With DFT-PBEsol, we obtain for monoclinic Pd3NiSr4Se8 in C2/m a formation energy referenced to the Cmcm phases of SrPdSe2 and SrNiSe2 of 2.460 meV atom⁻¹.